Computed values

According to r2SCAN, cubic LiO3W [Pm-3m, #221] has an E_f of -2.19 eV atom⁻¹.